First-principles data

Within GFN1-xTB (tight binding), orthorhombic In6PAs5 [C222] is found to have a bulk modulus of 55 GPa.